{"formula": "adsorbed CH3N(CH2)CH2CH2N(CH3)CH3 on Al-terminated NiAl(100)", "xc": "RPBE//rev-vdW-DF2", "remark": "the same calculation in rev-vdW-DF2 missed its lab check", "formation energy referenced to gas-phase CH4, NH3 and H2 [eV]": 6.86}